Simulation summary

the reaction SiH4* → SiH3* + H* on Mo(110) precovered with 6.2 I per nm², 1.12 nm² cell
functional: rev-vdW-DF2
remark: this method missed its lab check on clean surfaces' barriers; the saddle is mainly another motion than the bond's breaking; the clean surface's value is doubtful; it binds differently on the clean surface
energy of the transition state less that on the clean surface, both relative to the gas: 2.32 eV

clean (111) surface of Au, reaction W(CO)6 → W(CO)5* + CO* (dissociative adsorption), slab model with a 1.16 nm² lateral cell
functional: r²SCAN+rVV10
remark: this method missed its lab check on barriers; a barrierless path may exist
activation barrier (from the adsorbed state): 0.64 eV
transition-state energy (relative to the separated reactants): 0.13 eV
reverse barrier: 0.97 eV
overall barrier (largest rise from any state to a later one): 0.64 eV

amorphous In-Ga-Zn-O (In:Ga:Zn = 2:1:3), O atom (bonded to 2 Ga and 1 Zn; 3.94 Å from the defect) at an O vacancy holding one H (charge -1; as H on metal; the missing O was bonded to 1 Ga and 3 Zn; nearest metals Ga at 1.8 Å, Zn at 1.9 Å, Zn at 2.5 Å, Zn at 2.9 Å and Zn at 3.3 Å)
functional: LAK on r²SCAN geometries
remark: such values missed their lab check; a learned potential made the glass; it may ionize in a larger cell; metals trap two of the electrons, and in HSE06 such forms are almost never as stable as charge +1
quadrupole coupling C_Q of ¹⁷O: 4.35 MHz

model 2 of the amorphous SiO₂/amorphous InGaZnO₄ heterostructure, In atom (bonded to 5 O at 2.08 to 2.17 Å; 5.2 Å from the defect's centre; 1.2 Å into the amorphous InGaZnO4 from the interface) at an O vacancy with added H (charge +3; 2.4 Å into the amorphous InGaZnO4 from the interface) in a stack
functional: HSE06 ΔSCF
remark: atoms' shifts narrowly missed their lab check; one small model of the interface; includes a wider rearrangement of the stack; an unsure alignment; atoms move off their sites; the passivant doesn't stay bonded at the defect
core-level In 3d binding-energy shift (relative to the same atom without the defect): 0.34 eV

amorphous SiO2 of ordinary density, built by bond switching, reaction Si-O + HBr → Si-Br + H-O of one molecule with one Si-O bond, at one 1.6 Å bond picked as typical, with the attacked Si bonded to 4 O, and the leaving O to 2 Si at an angle of 155° to the bond
functional: r²SCAN+rVV10
remark: barely checked against measurements; the glass is a bond-switching model; probably about 0.2 eV too low, to judge by coupled cluster on molecules; the attacked bond doesn't fully break
transition-state energy (relative to the free gas and the empty glass): 1.85 eV
activation barrier (from the molecule's lowest state beside the bond): 1.42 eV

Ir_1 on Mg(0001)
functional: PBEsol
remark: the same calculation in r2SCAN+rVV10 missed its lab check on metal adatoms; the adatom is metastable, as it's lower once it enters or rearranges the surface
adsorption energy from the free atom (negative if bound): -6.077 eV

polar Pca2_1 Hf₀.₅Zr₀.₅O₂(001) slab between the (110) faces of two copper electrodes shorted together, film thickness 8 cation planes, chemically ordered alloy, face-centered cubic copper strained in-plane to match the film, atomically sharp interfaces, single-domain state, P measured from cubic fluorite
functional: LDA on r²SCAN+rVV10 geometries
remark: the same calculation in HSE06 missed its lab check
electron barrier (interface that the polarization points toward): 1.92 eV
hole barrier (interface that the polarization points toward): 2.06 eV

additional Fe atom in F-doped silica glass (SiOF) with 7% F, charge state +2, EF at midgap, averaged over the lowest-energy site of each cell
functional: PBEsol on r²SCAN geometries
remark: not checked against measurements; the glass is a bond-switching model
solution energy (against bulk Fe): 4.67 eV
solution energy (against a free Fe atom): -0.98 eV

Ta2C in P-3m1, interstitial Ge
functional: r2SCAN
remark: not checked against measurements; it pushes an atom of C off its site
solution energy (against bulk Ge): 5.01 eV

amorphous Si₄₀C₄₄H₆₀ (SiC:H, [H] = 42 at.%), reaction Si-CH3 + CH3OH → Si-OCH3 + CH4 of one molecule with one Si-CH3 bond, representative site with a 1.88 Å Si–C bond, target Si bound to 4 C, leaving C bound to 3 H and 1 Si inclined at 106°, 108° and 120° to the bond, pristine site without the molecule
functional: r²SCAN+rVV10
remark: the glass is a bond-switching model
Bader charge of the attacked Si: 2.78 e
Bader charge of the leaving C: -0.73 e

amorphous indium zinc oxide with an atomic In:Zn ratio of 1:5, Zn atom (neighbours O at 1.90, 1.94 and 2.01 Å; H at 1.80 Å; nearest metal Zn at 2.83 Å; 1.8 Å from the defect) at an O vacancy holding one H (charge +1; as H on metal; the missing O was bonded to 1 In and 3 Zn; nearest metals In at 2.0 Å, Zn at 2.1 Å, Zn at 2.3 Å, Zn at 3.1 Å and Zn at 3.2 Å)
functional: r2SCAN
remark: not checked against measurements; a learned potential made the glass; without the cell's charged background, about 0.2 eV higher per unit of positive charge; with the core hole its sign may differ
initial-state Zn 1s binding-energy shift (relative to its element's mean in the defect-free film): 0.78 eV
initial-state Zn 1s binding-energy shift (relative to the same atom without the defect): 0.66 eV

amorphous In-Ga oxide (In:Ga = 1:5), O atom (neighbours Ga at 1.86 Å (which has 5 O), Ga at 1.89 Å (5 O), Ga at 1.91 Å (4 O)), defect-free, quenched sample 6, 1 eV broadening, energy scale calibrated to ZnO's measured peak
functional: r²SCAN with a full core hole
remark: such values missed their lab check; a learned potential made the glass
onset of the O K-edge absorption (where the cross-section reaches 0.25 Mb): 532.94 eV
centroid of the O K-edge absorption (over 528 to 548 eV): 538.74 eV
peak energy of the O K-edge absorption (1st of 3 peaks): 534.9 eV
peak energy of the O K-edge absorption (2nd of 3 peaks): 539.9 eV
peak energy of the O K-edge absorption (3rd of 3 peaks): 545.2 eV

interstitial H in amorphous In-Hf oxide (In:Hf = 5:1), 155-atom sample no. 6, Fermi level at the conduction band minimum, against ½H2
functional: HSE06 (relaxed in HSE06)
remark: a learned potential made the glass; not checked against measurements
formation energy at the most stable site (charge +1): -1.29 eV
formation energy at the most stable site (charge -1, counting only the hydride at -1): 0.89 eV

hexagonal La2O3 in P-3m1, Hf on La's site next to Hf on La's site, charge -1, spin 1/2, about C1 symmetry, nucleus: Hf with 6 O at 2.10 to 2.17 Å, part of the defect, 3.79 Å from the atom with the most spin
functional: HSE06
remark: this charge is never the stable one; the cell is far too small for this state; the isotropic part lacks core polarization
principal ¹⁷⁷Hf hyperfine value (smallest in size): 14.4 MHz
principal ¹⁷⁷Hf hyperfine value (middle in size): 14.5 MHz
principal ¹⁷⁷Hf hyperfine value (largest in size): 15.3 MHz

am-Ga₂O₃, Ga atom (neighbours O at 1.85, 1.85, 1.87 and 1.88 Å; nearest metal Ga at 2.85 Å; 2.23 Å from the defect) at an O vacancy (charge +2; the missing O was bonded to 3 Ga; nearest metals Ga at 2.2 Å, Ga at 2.5 Å, Ga at 2.5 Å, Ga at 3.0 Å and Ga at 3.6 Å)
functional: LAK on r²SCAN geometries
remark: such values missed their lab check; a learned potential made the glass
quadrupole coupling C_Q of ⁷¹Ga: 17.7 MHz
field-gradient asymmetry η: 0.77

Al(CH₃)₂ adsorbed on the Cl-precovered (7.8 nm⁻²), Al/Ir-terminated IrAl(110) surface, slab area 1.02 × 10⁻¹⁴ cm² per cell
functional: optB88-vdW//rev-vdW-DF2
remark: the same calculation in rev-vdW-DF2 missed its lab check on clean surfaces
formation energy (against Al(s), CH4(g) and H2(g)): -0.42 eV

WOF₄* + Si* → WOF₃* + SiF* at the Si-terminated (112) facet of tetragonal WSi₂ with 14.5 Si per nm² already preadsorbed, slab area 1.24 × 10⁻¹⁴ cm² per cell
functional: harmonic transition-state theory on optB88-vdW//rev-vdW-DF2
remark: the same calculation in rev-vdW-DF2 missed its lab check on clean surfaces' barriers; an adsorbed state may be short-lived; the surface itself rearranges; the layer rearranges into a higher form than its reference, and a lower one may exist; the search may have missed a lower arrangement of the layer; may be too fast, as any rise to the separated fragments isn't counted
log10 of the forward rate constant in s⁻¹ (200 °C, per site at unit coverages): 1.8
log10 of the forward rate constant in s⁻¹ (300 °C, per site at unit coverages): 3.7
log10 of the forward rate constant in s⁻¹ (400 °C, per site at unit coverages): 5.1

reaction Ru(cyclo[CH2CHCHCHCHCH])* → Ru* + cyclo[CH2CHCHCHCHCH]* on Ru/Si-terminated CsCl-type RuSi(110) precovered with 14.4 Si per nm², slab area 0.97 × 10⁻¹⁴ cm² per cell
functional: RPBE//rev-vdW-DF2
remark: only an estimate, as no saddle converged
activation barrier from the adsorbed reactant: 2.09 eV
reverse activation barrier from the separately adsorbed products: 1.73 eV
energy of the transition state less that on the clean surface, both relative to the gas: -1.28 eV

N(CH₃)₂-precovered (3.9 nm⁻²), Si-terminated TaSi₂(10-12) with adsorbed SiHCl₂, slab area 1.53 × 10⁻¹⁴ cm² per cell
functional: rev-vdW-DF2
remark: this method missed its lab check on clean surfaces; the layer rearranges into a higher form than its reference, and a lower one may exist
formation energy (against HCl(g), SiH4(g) and H2(g)): -1.73 eV

rock-salt magnesium oxide, substitutional gallium impurity at the magnesium site paired with a substitutional sodium impurity at the magnesium site (Ga_Mg–Na_Mg), charge -1, spin 1/2, about C2v symmetry, nucleus: O with 5 Mg at 2.03 to 2.10 Å and 1 Ga at 2.29 Å, 2.29 Å from the atom with the most spin, mean of 2 alike
functional: HSE06
remark: this charge is never the stable one
net p spin on the atom (in its PAW sphere): 0.051 electrons

gaseous MoCl(OH), name: chloro(hydroxo)molybdenum
functional: binary-encounter-Bethe (BEB) theory on G0W0 levels//ωB97X-D3(BJ)
remark: not checked against measurements
total electron-impact ionization cross section at 70 eV: 11.5 Å²
total electron-impact ionization cross section at 100 eV: 11.1 Å²
total electron-impact ionization cross section at 200 eV: 8.87 Å²
total electron-impact ionization cross section at 500 eV: 5.24 Å²
total electron-impact ionization cross section at 1000 eV: 3.18 Å²

monoclinic ZrO2 in P21/c, Sc on Zr's site, net spin 1 μB at charge 0 and 0 μB at charge -1
functional: DD-r²SCAN + one-dimensional multiphonon theory with HSE06 coupling
remark: the same atoms are lower as another defect; the host also self-traps holes; from an extrapolated curve; near or past the s-wave limit, so it only shows fast capture; such values missed their lab check badly, and real capture can be far faster
direct multiphonon capture cross-section at 300 K (hole capture at charge -1): 2e-12 cm²

bixbyite In2O3 in Ia-3, Ga on In's site next to N on O's site, charge +2, spin 1/2, on the In site with 6 O at a mean 2.19 Å, about C1 symmetry, nucleus: O with 1 Ga at 2.05 Å and 3 In at 2.16 to 2.20 Å, 2.92 Å from the atom with the most spin
functional: HSE06
isotropic ¹⁷O hyperfine coupling a: -7.90 MHz
axial ¹⁷O hyperfine coupling b (A∥ = a + 2b): -3.33 MHz
quadrupole coupling eQVzz/h of ¹⁷O: -1.61 MHz
field-gradient asymmetry η: 0.89
net spin on the atom (in its Voronoi cell): 0.019 electrons
net s spin on the atom (in its PAW sphere): 0.001 electrons

zinc-blende CdTe in F-43m, vacancy of Te, in its lowest form at each charge
functional: DD-r²SCAN
remark: not checked against measurements
relaxation volume (charge 0): -23.7 Å³
slope of the formation energy with tensile biaxial strain in the (001) plane (charge 0, minimum over orientations): 25 meV/%
slope of the formation energy with tensile biaxial strain in the (001) plane (charge 0, maximum over orientations): 72 meV/%
slope of the formation energy with tensile strain under uniaxial stress along [110] (charge 0, minimum over orientations): 6 meV/%
slope of the formation energy with tensile strain under uniaxial stress along [110] (charge 0, maximum over orientations): 66 meV/%